First-principles data

| Compound | Symmetry | Case | Method | Remark | Result |
|---|---|---|---|---|---|
| LaScPt2Zn | I-4m2 | - | MS-B86bl | - | near-Fermi-level density of states (DOS, window half-width ≈ 0.2 eV) 0.684 states/eV per atom |
| Co3Pt5 | P4/mmm | palladium incorporated on the platinum sublattice (site 3 of 3), with 20% palladium | r2SCAN-L | - | near-Fermi-level density of states (DOS, window half-width ≈ 0.4 eV) 0.978 states/eV per atom; degree of spin polarisation around E_F -55.78 %; total magnetization of the cell 7.648 μB; max. atomic spin moment m_s 2.059 μB |
| RuRhZnSn | F-43m | (110) face, 8.7 Å thick film | DFT-r2SCAN | - | surface energy σ 1.71 J/m^2 |
| Ag2Cu5 | R-3m | - | EAM (force field) | - | wavenumber of the lowest-lying optical phonon at the Brillouin zone centre (negative if imaginary) 41.07 cm^-1 |
| Mn2Ag2AsS6 | C2/m | (110) face, 5.1 Å thick film | DFT (LDA) | not the ground state | WF 5.26 eV |
| InGaAl3N5 | Cm | Ge substituting for Al (site 2 of 3), 1 in 9 | DFT-r2SCAN | - | energy of substitution 4.29 eV |
| Hf2Ni3CuAl2 | P3m1 | iron incorporated on the nickel sublattice (next to 3 Al, 1 Cu, 4 Hf and 3 Ni), with 16.7% iron | vdW-DF2 | - | near-Fermi-level density of states (DOS, window half-width ≈ 0.4 eV) 0.672 states/eV per atom |
| Zr5GaSn2 | I4/mcm | - | DFT-PBEsol | without LO-TO splitting | highest-frequency Γ mode without LO–TO splitting 235 cm^-1 |
| Al2B4N5P | R3 | - | DFT (LDA) | - | directionally averaged hole effective mass (harmonic mean) 1.320 m_0 |
| AuAg | Pmma | (110) face, 12.2 Å thick film | DFT-r2SCAN | - | average nearest-neighbor distance ⟨d_NN⟩ 2.830 Å; separation of the film's two opposite outermost atomic planes 10.91 Å; shortest interatomic distance 2.784 Å |
| Ag2Te3 | Immm | - | DFT-PBEsol | without LO-TO splitting | highest-frequency Γ mode without LO–TO splitting 157 cm^-1 |
| Y9In3N2 | P-3m1 | Sn substituting for In (site 2 of 2), 1 in 6 | SCAN+rVV10 | - | near-Fermi-level density of states (DOS, window half-width ≈ 0.4 eV) 0.725 states/eV per atom |
| SrSnS3 | R-3 | - | MACE-MPA-0+D3(BJ) (machine-learned potential) | - | bulk modulus B_0 56 GPa |
| Mo2SSe2Te | Cm | two-dimensional (2D) nanosheet, 3-layer-thick film | HSE06+D3 | doubtful | E_vac − E_VBM 4.75 eV |
| In2AlTe4 | I-42m | bismuth incorporated on the indium sublattice, 1 of 8 replaced | AM05 | - | near-Fermi-level density of states (DOS, window half-width ≈ 0.4 eV) 0.240 states/eV per atom |
| La2PbI2 | P-3m1 | two-dimensional (2D) nanosheet, layer count 1 | rVV10 | doubtful: the gap is so narrow that the bands may be inverted | directionally averaged hole effective mass (harmonic mean) 0.506 m_0 |
| Ti3Pt2PdZn2Al | Amm2 | - | DFT-PBEsol | without LO-TO splitting | highest-frequency Γ mode without LO–TO splitting 345 cm^-1 |
| Y3PtIn5 | P-62m | - | DFT-r2SCAN | - | lattice parameter along the a axis 7.477 Å; cell parameter along the c axis 4.468 Å; mass density 7.951 g cm⁻³; average nearest-neighbor distance ⟨d_NN⟩ 2.909 Å; shortest interatomic distance 2.869 Å |
| Mg3Hf2TaN6 | C2/m | neutral hafnium-on-magnesium antisite defect (site 1 of 2), 36 atoms per supercell, pure elements as reference | DFT-HSE06 | doubtful: it includes the strain energy of another functional's geometry | formation energy -1.48 eV |
| CaAu3Zn3 | - | (0001) film, about 10 Å thick (on the ordered crystal's own axes), with Sr for the outermost Ca | HSE03 | - | calculated bandgap 0.00 eV |
| In3Ga3P2Sb4 | Cm | neutral antimony-on-gallium antisite defect (next to 2 P and 2 Sb), 36 atoms per supercell, pure elements as reference | DFT-HSE06 | doubtful: it includes the strain energy of another functional's geometry | formation energy 1.15 eV |
| geikielite (magnesium titanium trioxide) | R-3 | bismuth incorporated on the magnesium sublattice, 1 of 8 replaced | DFT-r2SCAN | - | energy of substitution 6.38 eV |
| CoPtNi2Al4 | P4mm | - | PET-OMat-S (machine-learned potential) | - | bulk modulus B_0 167 GPa |
| PbB2O3F2 | P31m | neutral oxygen monovacancy, cell size N_atoms = 24 | DFT-HSE06 | - | calculated widest DOS gap near the Fermi level E_F 4.381 eV; calculated energy separation between the highest filled and lowest empty states 4.381 eV |
| Hf3Ge2 | P4/mbm | Pt substituting for Ge, 1 in 12 | vdW-DF-cx | - | near-Fermi-level density of states (DOS, window half-width ≈ 0.4 eV) 0.712 states/eV per atom |
| Mg2TiAu3 | P4/mmm | (101) face, 6.0 Å thick film | r2SCAN+D3(BJ)-ATM | - | WF 3.84 eV |
| Ta3W2Mo | P4/mmm | (110) face, 4.5 Å thick film | vdW-DF-cx | - | WF 4.42 eV |
| YMn2O6 | P-31m | zinc incorporated on the manganese sublattice, 1 of 6 replaced | DFT-r2SCAN | - | near-Fermi-level density of states (DOS, window half-width ≈ 0.4 eV) 0.449 states/eV per atom; degree of spin polarisation around E_F 96.61 %; total magnetization of the cell 10 μB; max. atomic spin moment m_s 2.386 μB |
| ScAuAg | P4/nmm | (100) face, 3.5 Å thick film | DFT-r2SCAN | - | WF 4.03 eV |
| Na4TlI5 | Immm | (010) face, 13.2 Å thick film | r2SCAN+rVV10 | - | CBM depth below vacuum 1.95 eV |
| Nb5Te4 | I4/m | germanium incorporated on the niobium sublattice (12-fold site), 1 of 15 replaced | DFT-PBEsol | - | energy of substitution 0.59 eV |
| AuCu2Zn | I4/mmm | - | r2SCAN+SOC | - | volume per atom 13.5 Å³ per atom |